DFT results

| compound | symmetry | system | functional | remark | result | observed |
|---|---|---|---|---|---|---|
| (001) Pd₂Ge₃ surface | Pnma | 12.6 Å thick film | r2SCAN+SOC | - | work function φ 4.6 eV | - |
| LaCuO3 | R-3c | - | optB86b-vdW+U | - | electronic DOS in a window of about ±0.4 eV centered on the Fermi energy 0.262 states/eV per atom | - |
| (110) Pd₈ZnIn₂ surface | C2/m | 3.9 Å thick film | r2SCAN | - | work function φ 4.6 eV | - |
| CrMoFe | Cmmm | - | SCAN+rVV10 | doubtful: it includes the strain energy of another functional's geometry | ΔH_mix relative to Cr₂Fe (Fmmm) and Mo₂Fe (Fmmm) -82.86 meV/atom | - |
| (112̄0) ordered In₀.₇₅Al₀.₂₅Sb surface | P3m1 | 11.3 Å thick film | r2SCAN+rVV10 | - | EA 3.8 eV | - |
| TiMo6Co | C2/m | neutral Ti-on-Mo antisite (next to 2 Co, 10 Mo and 2 Ti), 24-atom cell, from the pure elements | r2SCAN | - | defect formation energy -0.5 eV | - |
| V6Mo | C2/m | - | PET-MAD-S 1.6 (machine-learned potential) | - | K0 144 GPa | - |
| CdHgZn₂S₄ | Pm | Cu-for-Cd substitution (Cu_Cd), sublattice concentration 1/4 | r2SCAN | - | ΔE_sub 1.3 eV | - |
| Au (gold) | R3̄m | neutral vacancy (Va_Au), 27-atom supercell, referenced to the pure elements | HSE06+D3(BJ) | doubtful: it includes the strain energy of another functional's geometry | defect formation energy 1.3 eV | Au (fcc, Fm-3m): vacancy formation energy = 0.98 eV |
| Rb3FeO3 | C2/m | Ni substituting for Fe, 1 in 4 | PBEsol+DMFT | - | largest local d moment surviving at long times in the paramagnet 4.636 Bohr magnetons; highest instantaneous on-site magnetic moment of the d electrons 4.670 Bohr magnetons | - |
| (110) Ir₃Ni surface | Pmmm | 8.7 Å thick film | HSEsol | doubtful: it includes the strain energy of another functional's geometry | E_surf 2.8 J/m^2 | - |
| CdSn₃Se₄ | P4/mmm | Ge-for-Sn substitution (Ge_Sn) (site 2 of 2), sublattice concentration 1/12 | AM05 | doubtful: the cells may differ in a second way, such as a distortion that only some of them made, so their differences needn't come from the stated change | electronic DOS in a window of about ±0.4 eV centered on the Fermi energy 0.062 states/eV per atom | - |
| BaPbHfZrO₆ | F4̄3m | - | MS1 | doubtful: it includes the strain energy of another functional's geometry | ΔH_mix relative to BaPbHf₂O₆ (Fm3̄m) and BaPbZr₂O₆ (Fm3̄m) -0.310 meV/atom | - |
| LaIr2GeP | P4/nmm | neutral Ir vacancy (5-fold site), 30-atom cell, from the pure elements | PBEsol | - | defect formation energy 1.2 eV | - |
| KCN (potassium cyanide) | Cc | (010) surface plane, 6.5 Å thick film | HSE06 | - | EA 0.5 eV | - |
| Eu2PI | R-3m | (11-20) surface, 4.3 Å film | HISS | - | highest spin magnetic moment among all atomic sites 6.920 Bohr magnetons | - |
| Ti₂CO | I4₁/amd | P-for-C substitution (P_C), sublattice concentration 1/8 | LDA | doubtful: it includes the strain energy of another functional's geometry | ΔE_sub 1.9 eV | - |
| NaGe₆ | Cmcm | - | r2SCAN | - | K0 54 GPa | - |
| Sr₂CaAl₉ | R3̄m | neutral vacant Al site (Va_Al) (site 3 of 3), 48-atom simulation cell | r2SCAN | - | average outward movement of the atoms coordinating the defect site -0.040 angstrom; displacement d_max of the most displaced host atom 0.286 angstrom | - |
| Zr₆Si₂O₁₅F | Cm | far configuration | PET-OMat-S+D3(BJ) (machine-learned potential) | doubtful: the cells may differ in a second way, such as a distortion that only some of them made, so their differences needn't come from the stated change | pair association energy (negative favors association) 1.466 eV | - |
| Ti₂NbSi₂ | P4/mbm | - | r2SCAN | - | lattice parameter along the a axis 6.700 angstrom; lattice parameter c 3.417 angstrom | - |
| TaWCr₂ | P4/mmm | - | r2SCAN | - | formation energy 0.1 eV/atom | - |
| hexagonal close-packed ruthenium | - | substitutional Be (Be_Ru), sublattice concentration 1/36 | N12 | - | ΔE_sub 0.6 eV | - |
| MnFe₉Co₂ | P4/mmm | neutral vacant Fe site (Va_Fe) (site 1 of 4), 24-atom supercell, referenced to the pure elements | SevenNet-0 (machine-learned potential) | - | defect formation energy 1.5 eV | - |